{"compound": "3C-SiC", "space_group": "F-43m", "system": "C on Si's site next to interstitial H, 3C polytype, charge +1, C3v symmetry, atom: the defect's C, with 3 C and 1 H as neighbours", "method": "r2SCAN", "Einstein wavenumber ν̃_E in the stiffest direction with the remaining atoms held fixed [cm^-1]": 799, "single-atom vibrational frequency along the axis of intermediate stiffness with all other atoms frozen [cm^-1]": 799, "Einstein wavenumber along the softest principal axis (all other atoms fixed) [cm^-1]": 653}
{"compound": "C", "space_group": "Fd-3m", "system": "Sn on C's site next to interstitial C, charge -1, Cs symmetry, atom: the defect's C, with 3 C as neighbours", "method": "r2SCAN", "remark": "the defect has a further local mode, which wasn't calculated", "Einstein wavenumber ν̃_E in the stiffest direction with the remaining atoms held fixed [cm^-1]": 1484, "single-atom vibrational frequency along the axis of intermediate stiffness with all other atoms frozen [cm^-1]": 1316, "Einstein wavenumber along the softest principal axis (all other atoms fixed) [cm^-1]": 574}
{"compound": "AlN", "system": "silicon–nitrogen complex (Si(Al)–Nᵢ), charge +1, Cs symmetry, atom: the defect's N, with 1 N, 1 Si and 3 Al as neighbours", "method": "r2SCAN", "Einstein wavenumber ν̃_E in the stiffest direction with the remaining atoms held fixed [cm^-1]": 1092, "single-atom vibrational frequency along the axis of intermediate stiffness with all other atoms frozen [cm^-1]": 629, "Einstein wavenumber along the softest principal axis (all other atoms fixed) [cm^-1]": 312}